Within r2SCAN+rVV10, I-42d CuInSe2(101) covered by I4/mmm In(101) is found to have a shortest interatomic distance across the interface of 2.77 Å and an interface dipole of -0.906 eV. Within r2SCAN+rVV10, P6_3mc AlN(10-10) covered by P4_2/mnm MoO2(100), lattice match 2 is found to have a shortest interatomic distance across the interface of 1.77 Å and an interface dipole of 1.60 eV. Within r2SCAN+rVV10, R-3 In6WO12(11-20) covered by C2/m Ni3Sn4(001) is found to have a shortest interatomic distance across the interface of 2.03 Å and an interface dipole of 0.574 eV. Within r2SCAN+rVV10, Pm-3m BaZrO3(100) covered by P6_3/mmc Ti(10-10) is found to have a shortest interatomic distance across the interface of 1.94 Å and an interface dipole of 1.04 eV. Within r2SCAN+rVV10, Fm-3m CdO(100) covered by Fm-3m Au(100) is found to have a shortest interatomic distance across the interface of 2.42 Å and an interface dipole of 0.823 eV. I4_1/amd TiO2(112) covered by Pm-3n Nb3Sn(100) was studied in r2SCAN+rVV10, where its shortest interatomic distance across the interface equals 2.08 Å and its interface dipole equals -1.62 eV. I-42d AgAlTe2(101) covered by Fm-3m Au(111) was studied in r2SCAN+rVV10, where its shortest interatomic distance across the interface equals 2.66 Å and its interface dipole equals 0.585 eV. Within r2SCAN+rVV10, Fd-3m C(100) covered by P6_3/mmc Hf(10-10) is found to have a shortest interatomic distance across the interface of 2.30 Å and an interface dipole of -0.823 eV. Within r2SCAN+rVV10, F-43m AlSb(111)B covered by P6_322 Ni3N(0001), lattice match 2 is found to have a shortest interatomic distance across the interface of 2.30 Å and an interface dipole of 0.494 eV. Fd-3m Si(111) covered by P6_3/mmc BN(0001) was studied in r2SCAN+rVV10, where its shortest interatomic distance across the interface equals 3.01 Å. Within r2SCAN+rVV10, F-43m ZnS(110) covered by Pm-3m TiIr3(110) is found to have a shortest interatomic distance across the interface of 2.24 Å and an interface dipole of -0.0465 eV. Within r2SCAN+rVV10, P63/mmc Sm(0001) on Pnma LaAsTe(101) is found to have a shortest interatomic distance across the interface of 2.84 Å and an interface dipole of -0.392 eV.